Task: estimate the r2SCAN + harmonic transition-state theory result for a normal Al-O bond in the near-interface region of Al₂O₃ on As-terminated In₀.₅Ga₀.₅As(001) (1.0 Å into the amorphous Al2O3 from interface 1, the upper As-terminated (001) face of In0.5Ga0.5As against Al2O3, total charge 0, reaction: Al-O + NH3 → Al-NH2 + H-O) (remark: one path at one site in one model; the bonds that change differ from those named; an end point may not be fully relaxed; the products have a lower arrangement; only H's modes are counted; no tunnelling; not checked against measurements).
Answer: factor by which the reverse reaction is faster with hydrogen than with deuterium at 125 °C 3.1 and factor by which the reverse reaction is faster with hydrogen than with deuterium at 400 °C 2.2

Q: What does r2SCAN + harmonic transition-state theory give for an O vacancy near the interface of SiO2 on Si0.5Ge0.5(001) strained to Si (5.7 Å into the amorphous SiO2 from interface 1, total charge 0, reaction: Si-Si + H2 → Si-H + H-Si) (remark: one path at one site in one model; only H's modes are counted; no tunnelling; not checked against measurements)?
A: The factor by which the reverse reaction is faster with hydrogen than with deuterium at 125 °C is 2.6 and the factor by which the reverse reaction is faster with hydrogen than with deuterium at 400 °C is 1.9.

Q: What does r2SCAN + harmonic transition-state theory give for an O vacancy near the interface of amorphous La2O3 on amorphous SiO2 (0.3 Å into the amorphous SiO2 from interface 1, total charge 0, reaction: the O vacancy + H2 → 2 H on its cations) (remark: one path at one site in one model; the H2 is bound to the site; only H's modes are counted, with one too many at the saddle; no tunnelling; not checked against measurements)?
A: The factor by which the reverse reaction is faster with hydrogen than with deuterium at 125 °C is 0.9 and the factor by which the reverse reaction is faster with hydrogen than with deuterium at 400 °C is 0.9.

Q: What does r2SCAN + harmonic transition-state theory give for an O vacancy near the interface of amorphous ZrO2 on amorphous Al2O3 (5.2 Å into the amorphous Al2O3 from interface 1, total charge +2, reaction: H in the O vacancy + H on a nearby anion → the vacancy + H2) (remark: one path at one site in one model; the end was held apart, and is no minimum; the end differs between HSE06 and r2SCAN; only H's modes are counted, with one too many at the saddle; no tunnelling; not checked against measurements)?
A: The factor by which the reverse reaction is faster with hydrogen than with deuterium at 125 °C is 1.5 and the factor by which the reverse reaction is faster with hydrogen than with deuterium at 400 °C is 1.4.